{"formula": "BaZnPF", "sg": "P4/nmm", "xc": "r²SCAN", "wavenumber of the most intense Raman band [cm^-1]": 211, "area fraction of the most intense Raman line in per cent": 26, "scattering efficiency of the strongest Raman-active phonon [×10⁻⁹ per cm per sr]": 270, "spectrally integrated Raman efficiency (all bands) [×10⁻⁹ per cm per sr]": 1100, "Tr(ε∞)/3": 6.39}
{"formula": "trigonal SrMg2Bi2", "sg": "P-3m1", "case": "holes", "xc": "HSE06 + SOC", "thermopower at 600 K for a doping level of 1e+18 cm⁻³ [uV/K]": 462, "thermopower at 600 K for a doping level of 1e+19 cm⁻³ [uV/K]": 282, "thermopower at 600 K for a doping level of 1e+20 cm⁻³ [uV/K]": 115}